## low-density amorphous structure of InGaZnO4 at 5.24 grams per cubic centimetre, O atom (neighbours Ga at 1.87 Å (which has 5 O), Zn at 1.96 Å (4 O), In at 2.10 Å (5 O)), defect-free, melt-quenched sample 4
LAK ΔSCF on r²SCAN geometries results
remark: not checked against measurements; a learned potential made the glass
oxygen 1s core-level binding energy minus its mean value in the film without defects: -0.47 eV

## alpha-quartz silicon(IV) oxide (No. 154), lithium interstitial paired with boron on the silicon site, charge 0, atom: O with 1 B at 1.52 Å, 1 Si at 1.61 Å and 1 Li at 1.87 Å, 1.5 Å from the defect
PBEsol ΔSCF on r²SCAN geometries results
remark: such values missed their lab check
O 1s core-electron binding energy shift (ΔCEBE) relative to the pristine lattice: -0.57 eV